Simulation summary

| Compound | Symmetry | Functional | Remark | Formation energy referenced to the I4/mcm phases of SrTiO₃ and SrSnO₃ [meV per atom] |
|---|---|---|---|---|
| Sr₂TiSnO₆ | I4/m | GGA-PBEsol | doubtful: the cell and its end members may not have kept one structure | 4.460 |